Ir<sub>2</sub>In<sub>3</sub> in Immm, no. 71 by DFT (r2SCAN) => real part ε<sub>1</sub> of the complex permittivity for 633 nm light -3.5, dielectric loss factor ε″ at 633 nm wavelength 11
Sr5C4S in Cm by hybrid DFT (HSE06) => theoretical bandgap energy 0.0 eV
Na<sub>3</sub>Bi(BO<sub>3</sub>)(PO<sub>4</sub>) in P2<sub>1</sub>/m, no. 11 by DFT (r2SCAN) => enthalpy of formation -2.2 eV atom⁻¹
BaRhZn<sub>2</sub>Ge in P4/mmm, no. 123 by DFT (r2SCAN) => 4s orbital population per Ge atom (occupied states) 1.6, band center ε_4s − E<sub>F</sub> of occupied Ge states -8.83 eV, 4p orbital population per Ge atom (occupied states) 3.4, band center ε_4p − E<sub>F</sub> of occupied Ge states -2.81 eV
TaVGe in P4/nmm, no. 129 by DFT (r2SCAN) => average Bader volume of Ta 15.8 Å3, average Bader volume of V 11.2 Å3, average Bader volume of Ge 18.4 Å3
MnRuSi2 in P4/mmm by DFT (r2SCAN) => (ρλ)_max (worst transport axis) 10.2 ×10⁻¹⁶ Ω m², current spin polarization -15 %
BaGaAs in P3m1, no. 156 by r2SCAN+rVV10 => enthalpy of formation -0.9 eV atom⁻¹
La<sub>2</sub>Pt<sub>8</sub>As in Amm2, no. 38 by DFT (r2SCAN) => incompressibility 170 GPa
Zr<sub>5</sub>TaZn<sub>4</sub> in P4/mmm, no. 123 by DFT (r2SCAN) => tantalum electric field gradient (V<sub>zz</sub>) 18.1 ×10²¹ V/m², Ta quadrupolar asymmetry parameter η<sub>Q</sub> 0.00, size of the Ta NMR quadrupolar coupling C<sub>Q</sub> 1390 MHz, highest ν<sub>NQR</sub>(Ta) 298 MHz
Li3AgPu2S6 in C2/m by DFT (r2SCAN) => electron effective mass m* 7.60 m0
VCo<sub>2</sub>B<sub>4</sub> in Immm, no. 71 by DFT (r2SCAN) => lightness in the CIE L*a*b* color space 79, CIELAB a* 1, yellowness (b*) 9, metric chroma C*<sub>ab</sub> 9
BaAgAsS<sub>4</sub> in I-4, no. 82 by DFT (r2SCAN) => E<sub>g</sub> (r2SCAN, no SOC) 1.87 eV
In<sub>2</sub>(SO<sub>4</sub>)<sub>3</sub>·5H<sub>2</sub>O in P-1, no. 2 by r2SCAN+rVV10 => effective mass of electrons along the crystallographic b axis 0.59 m0, electron effective mass at 8° from the normal to the ab plane 0.63 m0, electron effective mass m* along a direction tilted 9° from the reciprocal axis a* 0.71 m0
GdErAg<sub>2</sub>S<sub>4</sub> in Cmm2, no. 35 by DFT (r2SCAN) => enthalpy of formation -1.5 eV atom⁻¹
PdAuZn<sub>4</sub> in C2/m, no. 12 by DFT (r2SCAN) => unscreened plasma energy of the conduction electrons 8.14 eV, minimum unscreened plasma energy over polarizations 7.74 eV, first (lowest) plasmon energy 12.56 eV, localized surface plasmon resonance quality factor −ε<sub>1</sub>/ε<sub>2</sub> at 633 nm 1.2, solar absorptance α<sub>s</sub> (opaque) 24 %, visible transmittance T<sub>vis</sub> at a film thickness of 10 nm 34 %
Rb<sub>2</sub>TiAt<sub>6</sub> in Fm-3m, no. 225 by r2SCAN+rVV10 => electron effective mass m* 1.70 m0
Pd<sub>2</sub>Cu<sub>2</sub>As in C2/c, no. 15 by DFT (r2SCAN) => interband contribution to ε<sub>2</sub> at 0.5 eV 93, interband contribution to ε<sub>2</sub> at 0.75 eV 54, interband contribution to ε<sub>2</sub> at 1 eV 33, interband contribution to ε<sub>2</sub> at 1.25 eV 26, interband contribution to ε<sub>2</sub> at 1.5 eV 22, interband contribution to ε<sub>2</sub> at 2 eV 18
Sr<sub>2</sub>AuUS<sub>5</sub> in Cmc2<sub>1</sub>, no. 36 by DFT (r2SCAN) => enthalpy of formation -1.7 eV atom⁻¹
BaZr2N3 in Immm by DFT (r2SCAN) => cell volume per atom 16 Å^3/atom
Ca<sub>2</sub>Ir<sub>4</sub>GeP<sub>3</sub> in P-4m2, no. 115 by DFT (r2SCAN) => unscreened plasma energy of the conduction electrons 3.71 eV, minimum unscreened plasma energy over polarizations 1.84 eV, first (lowest) plasmon energy 19.87 eV, localized surface plasmon resonance quality factor −ε<sub>1</sub>/ε<sub>2</sub> at 633 nm 0.22, solar absorptance α<sub>s</sub> (opaque) 44 %, visible transmittance T<sub>vis</sub> at a film thickness of 10 nm 35 %
ZrNiGa in P-62m, no. 189 by DFT (r2SCAN) => G-modulus 83.9 GPa, elastic modulus 213 GPa, lateral contraction ratio ν 0.27, mass per unit volume 7.82 g/cm³, B 154 GPa, universal anisotropy 0.41
Y<sub>2</sub>Mo<sub>4</sub>O<sub>15</sub> in P2<sub>1</sub>/c, no. 14 by DFT (r2SCAN) => 4d orbital population per Y atom (occupied states) 1.0, centre of gravity of the occupied Y 4d states with respect to the top of the valence band -2.65 eV, 4d orbital population per Mo atom (occupied states) 3.4, centre of gravity of the occupied Mo 4d states with respect to the top of the valence band -3.54 eV, 2p orbital population per O atom (occupied states) 4.7, centre of gravity of the occupied O 2p states with respect to the top of the valence band -1.84 eV
Y<sub>2</sub>MgCBi in P4/mmm, no. 123 by DFT (r2SCAN) => mean interband ε″ (800–2500 nm) 11
Mn<sub>3</sub>V<sub>2</sub>Si<sub>3</sub>O<sub>12</sub> in P-1, no. 2 by r2SCAN+U => 2p orbital population per O atom (occupied states) 5.2, centre of gravity of the occupied O 2p states with respect to the top of the valence band -4.85 eV
BaAg2NpBr8 in P-1 by r2SCAN+rVV10 => m<sub>e</sub>* (20° from [1−1−1]) 13 m0, m<sub>e</sub>* (18° from [1−11]) 16 m0, m<sub>e</sub>* (11° from [110]) 47 m0
Ba<sub>2</sub>Pt in R-3m, no. 166 by r2SCAN+rVV10 => D(E<sub>F</sub>) with spin-orbit interaction 0.45 per eV per atom
K2SrGeCl6 in R3 by r2SCAN+rVV10 => shortest Ge–Cl distance 2.65 Å, shortest Sr–Cl distance 2.85 Å, shortest K–Cl distance 3.08 Å
CuUBr<sub>6</sub> in C2, no. 5 by r2SCAN+rVV10 => energy above the ground-state hull 0.0 meV per atom, E<sub>coh</sub> per atom 3.56 eV atom⁻¹, mass per unit volume 5.24 g/cm³, ΔH<sub>f</sub> (incl. SOC) -1.191 eV atom⁻¹
YNi<sub>8</sub>Si<sub>3</sub> in C2/c, no. 15 by DFT (r2SCAN) => average partial charge on yttrium by Bader partitioning 1.80 e, average partial charge on nickel by Bader partitioning -0.33 e, average partial charge on silicon by Bader partitioning 0.28 e
Y<sub>2</sub>BiP in R-3m, no. 166 by r2SCAN+rVV10 => shortest Y–P distance 2.87 Å, shortest Y–Bi distance 3.11 Å
ZrCo<sub>4</sub>Ga in F-43m, no. 216 by DFT (r2SCAN) => absorption cross section per unit volume of a small sphere in water from 400 to 700 nm 12 μm²/μm³, absorption cross section per unit volume of a small sphere in water from 700 to 1350 nm 3.3 μm²/μm³
Pd<sub>5</sub>B<sub>2</sub> in C2/c, no. 15 by DFT (r2SCAN) => mean interband ε″ (800–2500 nm) 42